When W at an interstitial site (W<sub>i</sub>) in ZnTe is calculated with r2SCAN+rVV10 (remark: this charge state isn't settled), the distance from the W atom to its nearest neighbour, Zn (charge -2) is 2.52 Å.